Computed values

- reaction WSF₃(g) → WSF₂(g) + F(g): CCSD(T)//ωB97X-D3(BJ) (remark: not checked against measurements; some of this molecule's thresholds have a large triples correction) BDE(0 K) 4.76 eV
- one Au atom on free-standing monolayer 1H-MoS2 with two neighbouring empty S columns: rev-vdW-DF2 on r²SCAN+rVV10 geometries (remark: not checked against measurements; leaving the opening costs more) cross-layer diffusion barrier starting at the landing site 2.35 eV
- the aqueous reaction HCl + SiH2(SiH3)2 → H2 + SiHCl(SiH3)2, undissociated molecules at 1 mol/L in pure water, no explicit solvent: r²SCAN-D4/SMD//B3LYP-D4 (remark: checked against only a few measurements) reaction Gibbs energy Δ_rG at 25 °C -60.9 kJ mol⁻¹
- a-InZnO (In:Zn = 1:3), In atom (bonded to 5 O; 3.67 Å from the defect) at an O vacancy (charge 0; the missing O was bonded to 1 In and 3 Zn; nearest metals In at 1.7 Å, Zn at 1.8 Å, Zn at 1.9 Å, Zn at 2.3 Å and Zn at 3.4 Å): LAK on r²SCAN geometries (remark: such values missed their lab check, which had only other elements; a learned potential made the glass) C_Q (e²qQ/h) of ¹¹⁵In 301 MHz
- pair of neutral Ne and Zr atoms in vacuum, screened-to-unscreened ratio of the internuclear potential, for the lowest state found: scalar-relativistic r²SCAN (remark: not checked against measurements) screening function at an interatomic distance of 0.2 Å 0.265, screening function at an interatomic distance of 0.25 Å 0.208, screening function at an interatomic distance of 0.3 Å 0.163, screening function at an interatomic distance of 0.35 Å 0.129, screening function at an interatomic distance of 0.4 Å 0.105, screening function at an interatomic distance of 0.45 Å 0.0865
- monoclinic (P21/c) HfO₂ with Nb on 12.5% of cation sites and N on 6.25% of anion sites, fully relaxed Hf₂₈Nb₄O₆₀N₄ supercell, one special quasi-random structure: r²SCAN+rVV10 (remark: not checked against measurements) shortest axis of the pseudocubic unit cell 5.076 Å, second-longest pseudocubic lattice parameter 5.161 Å, length of the longest pseudocubic cell edge 5.264 Å
- a-Al₂O₃ with OH coverage of 7.2 nm⁻², C atom (bonded to 4 C) of intact adsorbed tBuCOOH, areal coverage of 0.90 per square nanometer: HSE06 ΔSCF on r²SCAN+rVV10 geometries (remark: not checked against measurements; one small patch, and a learned potential made the glass; the surface is metastable, as it has a lower form) core-level C 1s binding-energy shift (relative to C bonded to 4 C in gaseous tBuCOOH) 0.03 eV
- gaseous Mo(NtBu), name: (tert-butylimido)molybdenum: r²SCAN-D4//ωB97X-D3(BJ) (remark: not checked against measurements; a ground state's spin is unsure) VIE 5.54 eV, IE_ad 5.52 eV, vertical first electron affinity 0.62 eV, adiabatic electron affinity 1.02 eV
- clean (0001) facet of Ru, trimethylaluminium adsorbed on a full inhibitor layer of acetic acid (bound by AcOH → C2H3O2* + ½ H2; 7.6 per nm²), 1.57 nm² of surface per supercell: transition-state theory on optB88-vdW//r²SCAN+rVV10 (remark: not checked against measurements; the inhibitors move aside, over an unknown barrier; with estimated vibrations) Arrhenius activation energy for molecular desorption (250 °C) 0.80 eV, log10 of the rate coefficient for molecular desorption in s⁻¹ at 150 °C 8.9, log10 of the rate coefficient for molecular desorption in s⁻¹ at 250 °C 10.8, log10 of the rate coefficient for molecular desorption in s⁻¹ at 350 °C 12.0
- one lead atom on an unsupported 1H-MoS₂ monolayer with two neighbouring sulfur vacancies on the upper side, relaxed adsorption geometry, approach from above: r²SCAN+rVV10 Bader charge of Pb 0.56 e, local magnetic moment on the Pb atom from Hirshfeld partitioning 0.24 Bohr magnetons, total magnetic moment 2 Bohr magnetons, shortest Pb–Mo distance d_min 3.04 Å
- a 5-atom Ir cluster on monolayer 1T-PtSe2, lowest form found, unreacted with the surface: GGA-PBEsol (remark: the same calculation in r2SCAN+rVV10 missed its lab check; rests on an intact structure that is metastable against reacting with the surface) per-atom dissociation energy of the supported cluster into isolated adatoms 1.91 eV, adatom detachment energy (one atom, final state an isolated adatom) 2.42 eV, E_f/atom, referenced to the bulk metal 2.70 eV, cluster binding energy per atom with respect to atoms in vacuum (> 0 if bound) 5.68 eV, energy required to break up into separate 3- and 2-atom clusters on the surface 4.20 eV
- polar orthorhombic (Pca21) ZrO2 with Y on 12.5% of the cation sites and compensating vacancies on 3.12% of the O sites, with the dopants filling adjacent cation planes in turn, normal to the polar phase's a axis, stress-free, Zr28Y4O62 cell, uniform polarization reversal with oxygen crossing the cation planes, through Pbcm: DFT-LDA (remark: the same calculation in r2SCAN+rVV10 missed its lab check; the polar phase is strongly distorted; includes an atom's hop to another site; real films switch at far lower fields) intrinsic switching field from the maximum slope of the energy path, forward 18.2 MV/cm, homogeneous-switching coercive field from the path's steepest slope, backward 17.9 MV/cm